First-principles data

At the GGA-PBEsol level, Cr3MnAl2 (space group No. 99) shows a bulk modulus of 207 GPa.
According to r²SCAN, ClF6 (space group Im-3m) has a bulk modulus of 13 GPa.
According to r2SCAN+rVV10, Li2Ba4TiTcO6F6 (space group No. 139) has a bulk modulus of 114 GPa.
At the r²SCAN level, LiGaAl3As3Se2 (space group No. 44) shows a bulk modulus of 57 GPa.
At the r2SCAN+U level, Fe11Ti4O20 (space group No. 15) shows a bulk modulus of 166 GPa.
According to r²SCAN, Ca2Nd2Cu3O8 (space group No. 139) has a bulk modulus of 146 GPa.
At the GGA-PBEsol level, Ti2CrPt (space group No. 225) shows a bulk modulus of 206 GPa.
According to r2SCAN+rVV10, MgBeTe2 (space group No. 122) has a bulk modulus of 48 GPa.
According to r²SCAN, V6NiSn (space group No. 200) has a bulk modulus of 183 GPa.
At the r2SCAN+rVV10 level, CsK2As (space group No. 225) shows a bulk modulus of 18 GPa.
At the r2SCAN+U level, MnSn2O6 (space group No. 136) shows a bulk modulus of 216 GPa.
According to r2SCAN+U, FeAlRh2O6 (space group No. 8) has a bulk modulus of 182 GPa.
At the r²SCAN level, V2SiO4 (space group No. 227) shows a bulk modulus of 207 GPa.
At the GGA-PBEsol level, L12 Pd3Pb shows a bulk modulus of 160 GPa.
At the r²SCAN level, CaSn2 (space group R-3m) shows a bulk modulus of 41 GPa.
According to r²SCAN, ordered Sn0.125Ge0.875P2 (space group No. 10) has a bulk modulus of 18 GPa.
According to r²SCAN, dimanganese silicate (space group No. 122) has a bulk modulus of 121 GPa. In experiments on Mn2SiO4 (Pnma), the bulk modulus is 128 GPa (298 K, isothermal).
At the r²SCAN level, Mg6Ti8N7 (space group No. 164) shows a bulk modulus of 113 GPa.
According to r²SCAN, RuIr11 (space group No. 2) has a bulk modulus of 376 GPa.
According to r2SCAN+U, CaFe2O4-type NaCrTiO4 has a bulk modulus of 156 GPa.
At the r²SCAN level, FeCo2Ga4 (space group No. 123) shows a bulk modulus of 124 GPa.
According to r²SCAN, MgBeSi (space group No. 216) has a bulk modulus of 81 GPa.
According to r2SCAN+rVV10, Sc3Zr3Si2P4S24Cl (space group No. 1) has a bulk modulus of 17 GPa.
At the r²SCAN level, Ti3Pd8Zn2Sn3 (space group Pm-3m) shows a bulk modulus of 155 GPa.